We ran r2SCAN on tetragonal LiBa₄CuO₄(CO₃)₂ (I4̄2m) and found that its volume is 14 Å³ per atom.
When cubic Mn₃CrO₆ (Ia3̄) is calculated with HSE06, the volume is 10 Å³ per atom.